Calculated properties

Compound & Space group & Functional & Volume [Å³ per atom] \\
\hline
magnesium beryllium telluride (MgBe$_{25}$Te$_{26}$) & P3, #143 & r²SCAN & 23.0 \\